PET-OMAD-S (machine-learned potential) run on GeBiSbSe4 [I-4m2] finished: frequency of the lowest Γ-point optical mode (negative values denote imaginary frequencies) = -102.7 cm⁻¹
MACE-MPA-0 (machine-learned potential) run on PbCaHf2O6 [P4/mmm] finished: frequency of the lowest Γ-point optical mode (negative values denote imaginary frequencies) = -139.4 cm⁻¹